At the r2SCAN+D3(BJ) level, a neutral vacancy on the sulfur sublattice (site 2 of 3) in monoclinic Hf₄S₃Se₄Te (space group #6) (simulation box of 24 atoms) (remark: doubtful: the moment doesn't fit the electron count, so bands are partly filled on this k-mesh) shows a net spin moment of the cell of 1.58 μB and a largest spin moment on one atom of 0.194 μB.